We ran rev-vdW-DF2 on ZrI₄ on Al-terminated D0₂₃-ZrAl₃(110) (remark: this method missed its lab check on binding energies) and found that its harmonic Gibbs free energy of adsorption at 10 Pa and 200 °C is -1.35 eV, its harmonic Gibbs free energy of adsorption at 10 Pa and 300 °C is -1.07 eV and its harmonic Gibbs free energy of adsorption at 10 Pa and 400 °C is -0.79 eV. We ran optB88-vdW//rev-vdW-DF2 on Al(CH₃)ClF adsorbed on the Al/Ru termination of RuAl(110) (remark: the same calculation in rev-vdW-DF2 missed its lab check on binding energies) and found that its harmonic Gibbs free energy of adsorption at 10 Pa and 200 °C is -0.62 eV, its harmonic Gibbs free energy of adsorption at 10 Pa and 300 °C is -0.35 eV and its harmonic Gibbs free energy of adsorption at 10 Pa and 400 °C is -0.08 eV. When PH₃/NiAl(100) (Al-terminated) is calculated with RPBE//rev-vdW-DF2 (remark: the same calculation in rev-vdW-DF2 missed its lab check on binding energies), the harmonic Gibbs free energy of adsorption at 10 Pa and 200 °C is 0.65 eV, the harmonic Gibbs free energy of adsorption at 10 Pa and 300 °C is 0.87 eV and the harmonic Gibbs free energy of adsorption at 10 Pa and 400 °C is 1.08 eV. We ran optB88-vdW//rev-vdW-DF2 on Al(C₂H₅)Cl₂/Ni₂Al₃(101̄1) (Al-terminated) (remark: the same calculation in rev-vdW-DF2 missed its lab check on binding energies) and found that its harmonic Gibbs free energy of adsorption at 10 Pa and 200 °C is -1.15 eV, its harmonic Gibbs free energy of adsorption at 10 Pa and 300 °C is -0.88 eV and its harmonic Gibbs free energy of adsorption at 10 Pa and 400 °C is -0.61 eV. We ran optB88-vdW//rev-vdW-DF2 on Hdmap adsorbed on Al/Cu-terminated θ-CuAl2(101) (Hdmap: 1-dimethylamino-2-propanol) (remark: the same calculation in rev-vdW-DF2 missed its lab check on binding energies) and found that its harmonic Gibbs free energy of adsorption at 10 Pa and 200 °C is -0.10 eV, its harmonic Gibbs free energy of adsorption at 10 Pa and 300 °C is 0.19 eV and its harmonic Gibbs free energy of adsorption at 10 Pa and 400 °C is 0.47 eV. We ran r2SCAN+rVV10//rev-vdW-DF2 on cyclo[CH(SiCl3)CHCHCHCH] adsorbed on Si-terminated Mo5Si3(110) (remark: the same calculation in rev-vdW-DF2 missed its lab check on binding energies) and found that its harmonic Gibbs free energy of adsorption at 10 Pa and 200 °C is -0.31 eV, its harmonic Gibbs free energy of adsorption at 10 Pa and 300 °C is 0.00 eV and its harmonic Gibbs free energy of adsorption at 10 Pa and 400 °C is 0.31 eV. We ran optB88-vdW//rev-vdW-DF2 on Al(C₂H₅)₂Cl adsorbed on the Al/Ir termination of IrAl(110) (remark: the same calculation in rev-vdW-DF2 missed its lab check on binding energies) and found that its harmonic Gibbs free energy of adsorption at 10 Pa and 400 °C is -0.03 eV. When cyclo[CH(SiH3)CHCHCHCH] adsorbed on Ni/Si-terminated NiSi(010) (axes b < a < c) is calculated with RPBE//rev-vdW-DF2 (remark: the same calculation in rev-vdW-DF2 missed its lab check on binding energies), the harmonic Gibbs free energy of adsorption at 10 Pa and 200 °C is 0.51 eV, the harmonic Gibbs free energy of adsorption at 10 Pa and 300 °C is 0.83 eV and the harmonic Gibbs free energy of adsorption at 10 Pa and 400 °C is 1.16 eV. When CH₃CH₂CH₃_ads on iridium (100) is calculated with optB88-vdW//rev-vdW-DF2 (remark: the same calculation in rev-vdW-DF2 missed its lab check on binding energies), the harmonic Gibbs free energy of adsorption at 10 Pa and 200 °C is 0.55 eV, the harmonic Gibbs free energy of adsorption at 10 Pa and 300 °C is 0.77 eV and the harmonic Gibbs free energy of adsorption at 10 Pa and 400 °C is 0.99 eV. We ran RPBE//rev-vdW-DF2 on HCHO* on Al/Cu-terminated η2-CuAl(001), Miller indices in the b < c < a setting (remark: the same calculation in rev-vdW-DF2 missed its lab check on binding energies) and found that its harmonic Gibbs free energy of adsorption at 10 Pa and 200 °C is -0.31 eV, its harmonic Gibbs free energy of adsorption at 10 Pa and 300 °C is -0.06 eV and its harmonic Gibbs free energy of adsorption at 10 Pa and 400 °C is 0.19 eV. When HI adsorbed on Mo/Si-terminated tetragonal MoSi2(110) is calculated with RPBE//rev-vdW-DF2 (remark: the same calculation in rev-vdW-DF2 missed its lab check on binding energies), the harmonic Gibbs free energy of adsorption at 10 Pa and 200 °C is 0.83 eV, the harmonic Gibbs free energy of adsorption at 10 Pa and 300 °C is 1.04 eV and the harmonic Gibbs free energy of adsorption at 10 Pa and 400 °C is 1.25 eV. When surface-bound SiCl₂F₂ on (210)-oriented HfSi (silicon termination, axial lengths b < c < a) is calculated with rev-vdW-DF2 (remark: this method missed its lab check on binding energies), the harmonic Gibbs free energy of adsorption at 10 Pa and 200 °C is 0.67 eV, the harmonic Gibbs free energy of adsorption at 10 Pa and 300 °C is 0.91 eV and the harmonic Gibbs free energy of adsorption at 10 Pa and 400 °C is 1.15 eV.